{"formula": "Ru(0001) slab with an ordered (2×2) overlayer of O adatoms in threefold hcp positions (¼ monolayer)", "case": "surface Ru atom (bonded to 9 Ru, and to N of the adsorbate; 1.2 Å below the adsorbate-free surface's top heavy atom) beside the adsorbed product of the step N2H4 → NHNH2* + H* (N2H4 dissociates at a bond to H), surface concentration Γ = 0.99 nm⁻²", "xc": "r2SCAN+rVV10", "remark": "the product may have lower forms", "d_min(Ru–Ru) [angstrom]": 2.57, "maximum Ru–Ru bond length [angstrom]": 2.72, "Ru–N bond length to the adsorbate [angstrom]": 2.19}